DFT results

Crystal	Case	Functional	Remark	Result
bare TiN(100)	reaction InMe3 → InMe2* + Me* (InMe3 = trimethylindium) at a full inhibitor layer of butanethiol (bound by BuSH → C4H9S* + ½ H2; 5.6 per nm²), less one molecule per cell,, 1.78 nm² cell	optB88-vdW//r²SCAN+rVV10	not checked against measurements; other bonds change too; the inhibitors move aside, over an unknown barrier; the reference layer relaxed to a lower form	reaction energy (from the separated reactants to the adsorbed products) 0.16 eV
pristine Cu(111)	bis(1-dimethylamino-2-propoxo)copper adsorbed, surface cell area 1.48 nm², p = 10 Pa	transition-state theory on optB88-vdW//r²SCAN+rVV10	not checked against measurements; a lower, reacted state exists	log10 of the equilibrium fractional coverage by the intact molecule, ignoring reactions (250 °C) 0.0
amorphous HfO$_{2}$ with 6.7 OH per 100 Å² of surface	methoxo(methyl)bis(methylcyclopentadienyl)hafnium adsorbed on a full inhibitor layer of ethanol (bound by EtOH + OH* → C2H5O* + H2O; 5.9 per nm²), less one molecule per cell,, 1.19 nm² supercell	transition-state theory on HSE06-D3(BJ)//r²SCAN+rVV10	not checked against measurements; one patch of a glass that a learned potential made; with estimated vibrations	Arrhenius activation energy of molecular desorption (250 °C) 0.92 eV; log10 of the rate constant of molecular desorption in s⁻¹ (150 °C) 7.8; log10 of the rate constant of molecular desorption in s⁻¹ (250 °C) 9.9; log10 of the rate constant of molecular desorption in s⁻¹ (350 °C) 11.3
amorphous SiO$_{2}$ with 4.1 OH per 100 Å² of surface	reaction O-H* + MoCl5 → O-MoCl4* + HCl at a full inhibitor layer of benzoic acid (bound by PhCOOH + OH* → C7H5O2* + H2O; 3.4 per nm²), less one molecule per cell,, surface cell area 1.45 nm², p = 10 Pa	transition-state theory on rev-vdW-DF2//r²SCAN+rVV10	not checked against measurements; one patch of a glass that a learned potential made; the slab has a lower form; with estimated vibrations	log10 of the net rate per site in s⁻¹, ignoring competing reactions (250 °C) -6.1; log10 of the net rate per site in s⁻¹, ignoring competing reactions (400 °C) -5.1; log10 of the net rate per site in s⁻¹, ignoring competing reactions (550 °C) -4.4
Si$_{0.5}$Ge$_{0.5}$(100) terminated with OH on the Si atom and H on the Ge atom of every dimer, on alternate sides of the row	reaction O-[C3H9Si]* + HfCl4 → O-HfCl3* + [C3H9Si]Cl at a full inhibitor layer of (dimethylamino)trimethylsilane (bound by SiMe3(NMe2) + H* → SiC3H9* + C2H7N; 3.3 per nm²), less one molecule per cell,, surface cell area 1.22 nm², p = 10 Pa	transition-state theory on rev-vdW-DF2//r²SCAN+rVV10	not checked against measurements; one random arrangement of the alloy; with estimated vibrations	log10 of the rate constant of the reaction from the adsorbed state in s⁻¹ (250 °C) -7.8
bare Ru(0001)	reaction Ru(acac)2(CO)2 → Ru(acac)2(CO)* + CO* (Ru(acac)2(CO)2 = bis(acetylacetonato)dicarbonylruthenium) at a full inhibitor layer of acetic acid (bound by AcOH → C2H3O2* + ½ H2; 7.6 per nm²), less one molecule per cell,, 1.57 nm² cell, gas at 10 Pa	transition-state theory on optB88-vdW//r²SCAN+rVV10	not checked against measurements; a higher saddle may lie on the way; from a constrained structure, not a true saddle; the inhibitors move aside, over an unknown barrier; the top may be a constrained point on the way into the layer; with estimated vibrations	Arrhenius activation energy of the reaction from the adsorbed state (250 °C) 2.17 eV; log10 of the rate constant of the reaction from the adsorbed state in s⁻¹ (250 °C) -9.5; log10 of the reverse rate constant in s⁻¹ (250 °C) 7.2; log10 of the forward rate per site in s⁻¹, ignoring the reverse reaction (250 °C) -14.7
pristine W(110)	reaction HfCp(OMe)3 → Hf(C5H5)(OMe)2* + OMe* (HfCp(OMe)3 = (cyclopentadienyl)trimethoxohafnium) at a full inhibitor layer of acetic acid (bound by AcOH → C2H3O2* + ½ H2; 7.4 per nm²), less one molecule per cell,, surface cell area 1.48 nm², p = 10 Pa	transition-state theory on rev-vdW-DF2//r²SCAN+rVV10	not checked against measurements; from a constrained structure, not a true saddle; the inhibitors move aside, over an unknown barrier; with estimated vibrations	log10 of the rate constant of the reaction from the adsorbed state in s⁻¹ (250 °C) -28.4
amorphous Si3N4 with 4.3 NH2 and 4.3 NH per nm²	reaction [C5H7O2]* + Ru(C6H6)(chd) → [C5H7O2]Ru(C6H6)* + chd (Ru(C6H6)(chd) = (benzene)(1,3-cyclohexadiene)ruthenium) at a full inhibitor layer of acetylacetone (enol) (bound by Hacac + NH2* → C5H7O2* + NH3; 3.4 per nm²), 1.16 nm² cell, gas at 10 Pa	transition-state theory on rev-vdW-DF2//r²SCAN+rVV10	not checked against measurements; from a constrained structure, not a true saddle; its edge-sharing tetrahedra may be unusually reactive; one patch of a glass that a learned potential made; the products lie above the transition state; the slab has a lower form; with estimated vibrations	log10 of the net rate per site in s⁻¹, ignoring competing reactions (150 °C) -28.8; log10 of the net rate per site in s⁻¹, ignoring competing reactions (250 °C) -22.7; log10 of the net rate per site in s⁻¹, ignoring competing reactions (350 °C) -18.8
bare cubic TaN(100), distorted	HfCl4 adsorbed on a full inhibitor layer of (dimethylamino)trimethylsilane (bound by SiMe3(NMe2) → SiC5H14N* + ½ H2; 1.9 per nm²), less one molecule per cell,, 1.54 nm² cell	transition-state theory on optB88-vdW//r²SCAN+rVV10	not checked against measurements; its electronic state is in doubt; the ideal slab's distortion is peculiar to this cell; with estimated vibrations	Arrhenius activation energy of molecular desorption (250 °C) 2.84 eV; log10 of the rate constant of molecular desorption in s⁻¹ (150 °C) -15.8; log10 of the rate constant of molecular desorption in s⁻¹ (250 °C) -9.4; log10 of the rate constant of molecular desorption in s⁻¹ (350 °C) -5.0